DFT results

TcAs4 (P-1)
functional: evGW0 from r²SCAN
smallest direct gap from eigenvalue self-consistent GW0: 0.59 eV

CdAg2GeTe2S2 (C2)
functional: evGW0 from r²SCAN
smallest direct gap from eigenvalue self-consistent GW0: 1.22 eV